Calculated properties

When CsAg2LaBr6 (C2/m) is calculated with r2SCAN+rVV10, the volume is 36.9 Å³/atom.

When C6H16CdN2O11 (C2/c) is calculated with r2SCAN+rVV10, the electron density of states mass is 7.7 m_e, the effective density of conduction states at 300 K is 5.3e+20 per cm³, the distance to the next conduction band is 0.00 eV, the hole mass is 26 m_e, the hole density of states mass is 21 m_e and the effective density of valence states at 300 K is 2.4e+21 per cm³.

We ran r2SCAN+U+rVV10 on Rb2LiVBr6 (C2/m) and found that its mean spins with what they induce (V) is 2 μB.

We ran DFT-r2SCAN on Tl2ZrW3O12 (C2) and found that its hole mass (at 2° from a) is 1.6 m_e, its hole mass (along b) is 4.8 m_e and its hole mass (at 2° from the normal to the ab plane) is 22 m_e.

We ran r2SCAN+rVV10 shifted to the HSE06 gap on RbHgPuSe3 (Cmcm) and found that its refractive index at 589 nm (along a) is 3.04, its refractive index at 589 nm (along b) is 2.51 and its refractive index at 589 nm (along c) is 2.96.

When RbNaTlBi (R3m) is calculated with r2SCAN+rVV10, the electron density of states mass is 1.1 m_e, the effective density of conduction states at 300 K is 3e+19 per cm³, the distance to the next conduction band is 0.82 eV, the hole mass is 0.54 m_e, the hole density of states mass is 2.0 m_e and the effective density of valence states at 300 K is 7.1e+19 per cm³.

When YGa6Al5 (Cmmm) is calculated with DFT-r2SCAN, the colour CIELAB (L*) is 93, the colour CIELAB (a*) is -1, the colour CIELAB (b*) is 0.00 and the colour CIELAB (C*) is 1.

We ran r2SCAN+U on Fe4GeO8 (C2/m) and found that its shear modulus is 65.7 GPa, its Young's modulus is 174 GPa, its Poisson ratio is 0.32, its density is 4.75 g/cm³, its hydrostatic bulk modulus is 158 GPa and its universal anisotropy index is 0.45.

We ran DFT-r2SCAN on CuMnGaS4 (P4_122) and found that its electron effective mass is 2.60 m_e.

When LaCuO3 (P2_1/c) is calculated with DFT-r2SCAN, the distance to the next valence band is 0.00 eV.

When Zr2PbC MAX phase is calculated with DFT-r2SCAN, the elastic constant (C11) is 233 GPa, the elastic constant (C12) is 77.8 GPa, the elastic constant (C13) is 69.9 GPa, the elastic constant (C33) is 222 GPa and the elastic constant (C44) is 73.4 GPa.

When CsScGeBr6 (P312) is calculated with r2SCAN+rVV10, the electron mass (in the ab plane) is 34 m_e.

We ran DFT-r2SCAN on LaMgZn2 (P6_3/mmc) and found that its colour CIELAB (L*) is 84, its colour CIELAB (a*) is 1, its colour CIELAB (b*) is 0.00 and its colour CIELAB (C*) is 1.

We ran DFT-r2SCAN on YMg2Cu3 (P6_3/mmc) and found that its plasma frequency is 4.68 eV, its rms Fermi velocity is 5.32 ×10⁵ m/s, its resistivity times mean free path is 12.7 ×10⁻¹⁶ Ω m², its lowest plasma frequency is 4.25 eV, its highest plasma frequency is 5.43 eV and its resistivity times mean free path along best axis is 10.3 ×10⁻¹⁶ Ω m².

When Pb3SI3Br (P2_1/m) is calculated with r2SCAN+rVV10 shifted to the HSE06 gap, the computed onset above band gap is 0.37 eV, the onset of direct absorption at 10 per μm is 3.50 eV, the direct absorption at 589 nm is 0.00 per μm and the efficiency of an ideal solar cell 0.5 μm thick by direct absorption is 4.9 %.

When K3Pr2SmO6 (C2/m) is calculated with r2SCAN shifted to the HSE06 gap, the refractive index at 589 nm (perpendicular to the ab plane) is 1.81, the refractive index at 589 nm (along a) is 1.91 and the refractive index at 589 nm (along b) is 1.91.

When K2CdF4 (Pbam) is calculated with DFT-r2SCAN, the electron mass (along c) is 0.54 m_e, the electron mass (along b) is 0.62 m_e and the electron mass (along a) is 0.67 m_e.

When AgCu3In4Te8 (P1) is calculated with r2SCAN+rVV10, the electrons per atom (filled shells, In 5p) is 1.7, the electrons per atom (filled shells, Te 5s) is 1.7, the band centre from the valence band top (filled shells, Te 5s) is -11.61 eV, the electrons per atom (filled shells, Te 5p) is 4.5 and the band centre from the valence band top (filled shells, Te 5p) is -3.13 eV.

When CaPaCl6 (C2/m) is calculated with r2SCAN+rVV10, the electron mass (along [101]) is 2.3 m_e.

When Ni5SnB (P4/mmm) is calculated with DFT-r2SCAN, the magnetic moment is 0.05 μB/atom.

We ran DFT-r2SCAN on Ti5Mn3 (P4/mmm) and found that its electrons per atom (filled shells, Ti 3d) is 2.9, its band centre from the Fermi level (filled shells, Ti 3d) is -1.65 eV, its electrons per atom (filled shells, Mn 3d) is 6.0 and its band centre from the Fermi level (filled shells, Mn 3d) is -1.60 eV.

When RbK2Cu2F7 (I4/mmm) is calculated with r2SCAN+U, the electrons per atom (filled shells, Rb 4p) is 6.0, the band centre from the valence band top (filled shells, Rb 4p) is -8.51 eV, the electrons per atom (filled shells, K 3p) is 6.0, the band centre from the valence band top (filled shells, K 3p) is -11.64 eV, the electrons per atom (filled shells, Cu 3d) is 9.1 and the band centre from the valence band top (filled shells, Cu 3d) is -3.65 eV.

We ran DFT-r2SCAN on CaMgGa2Al2 (P-3m1) and found that its bulk modulus is 53 GPa.

We ran DFT-r2SCAN on Hf3Au4 (I4/mmm) and found that its reflectance (450 nm) is 51 %, its reflectance (550 nm) is 46 %, its reflectance (633 nm) is 48 % and its reflectance (650 nm) is 49 %.

We ran r2SCAN shifted to the HSE06 gap on HgInF6 (P-1) and found that its computed onset above band gap is 0.11 eV, its onset of direct absorption at 10 per μm is 1.89 eV, its direct absorption at 589 nm is 23 per μm and its efficiency of an ideal solar cell 0.5 μm thick by direct absorption is 23.9 %.

We ran DFT-r2SCAN on TaNiB (Cmcm) and found that its interband ε2 (3 eV) is 19 and its interband ε2 (5 eV) is 11.

We ran DFT-r2SCAN on ThNi2Zn (R-3m) and found that its electrons per atom (filled shells, Zn 3d) is 9.9 and its band centre from the Fermi level (filled shells, Zn 3d) is -7.44 eV.

We ran DFT-r2SCAN on Ca3Cu3(AsO4)4 (C2) and found that its effective density of valence states at 300 K is 5.5e+20 per cm³, its distance to the next valence band of its spin is 0.01 eV and its distance to the valence top of the other spin is 0.29 eV.

We ran r2SCAN shifted to the HSE06 gap on Ca2SiO3Cl2 (I4/m) and found that its refractive index at 589 nm (across c) is 1.74 and its refractive index at 589 nm (along c) is 1.73.

When D019 PuGa3 is calculated with DFT-r2SCAN, the resistivity times mean free path along worst axis is 32.2 ×10⁻¹⁶ Ω m².

When spinel cadmium aluminum selenide is calculated with r2SCAN shifted to the HSE06 gap, the refractive index at long wavelengths is 2.62, the electronic permittivity is 6.87, the refractive index at 589 nm is 2.82, the onset of direct absorption at 1 per μm is 2.47 eV, the computed onset above band gap is 0.08 eV and the onset of direct absorption at 10 per μm is 3.53 eV.

When Zn11InGa (C2/m) is calculated with DFT-r2SCAN, the formation energy is 0.09 eV/atom.